Ti6IrBi in Pm-3, at 6 GPa | PBEsol+SOC | volume 16 Å³/atom
CuGaBr4 in I-4 | B1WC | calculated smallest direct gap 3.332 eV
ordered GeS0.5Se0.5 in R3m, rhombohedral | rVV10 | formation energy -0.3 eV/atom
Fe5Ge in P-3m1, trigonal | LDA+SOC | net magnetic moment 1.7 μB/atom
Ga4PBi3 in P-43m, cubic | HSE06 hybrid DFT | calculated band gap 0.0 eV
TiS in P63/mmc | DFT-LDA | bulk modulus 166 GPa
Ba2CaSe3 in P-3m1, trigonal | HSE06 hybrid DFT | calculated band gap 2.8 eV
MgGaF5 in C2/c, monoclinic | HSE06 hybrid DFT | calculated band gap 7.8 eV